SiF$_{2}$(ads) on CoSi$_{2}$(110) with Co/Si termination
functional: rev-vdW-DF2
shortest Si–Co bond length between adsorbate and surface: 2.18 angstrom
shortest Si(adsorbate)–Si(surface) bond length: 2.44 angstrom
max. F-Si bond length (adsorbate): 1.61 angstrom

SiH$_{2}$(ads) on CoSi(100) with Co/Si termination
functional: rev-vdW-DF2
shortest Si–Co bond length between adsorbate and surface: 2.23 angstrom
shortest Si(adsorbate)–Si(surface) bond length: 2.31 angstrom
shortest H–Co bond length between adsorbate and surface: 1.59 angstrom
max. Si-H bond length (adsorbate): 1.76 angstrom